Computed values

We ran r²SCAN on an In atom (bonded to 5 O; 3.60 Å from the defect) at an O vacancy holding two H (charge 0; as two H on metals; the missing O was bonded to 2 In, 1 Ga and 1 Zn; nearest metals Ga at 2.1 Å, In at 2.2 Å, Zn at 2.3 Å, In at 2.5 Å and Zn at 3.2 Å) in InGaZnO4 (amorphous) (remark: such values missed their lab check, which had only other elements; a learned potential made the glass) and found that its ¹¹⁵In quadrupolar coupling constant C_Q is 138 MHz and its quadrupole asymmetry parameter η is 0.69.